Computed values

bilayer of α-In2Se3-type In2Te3 (fourfold side down) on α-In2Se3-type In2Te3 (fourfold side up) midway between AcBbA BcCaB and AcBbA CaAbC stacking, site letters run upward through the stack, cations lowercase and anions uppercase; HSE06-D3(BJ) on r²SCAN+rVV10 geometries (remark: not checked against measurements; a layer's own planes slip at some shifts, so it may keep its form only by symmetry; sensitive to the layer spacing, which this method didn't relax); energy relative to AcBbA BcCaB stacking: 40.42 meV per unit cell